Simulation summary

We ran DFT (r2SCAN) on the tetragonal BeSiB$_{2}$P$_{4}$ (112) surface (I-4) (remark: may be polar) and found that its specific surface energy is 1.72 J/m².